First-principles data

Cs2BaCdHgS4 (space group Cm) by PET-OMAD-S (machine-learned potential) → bulk modulus 21 GPa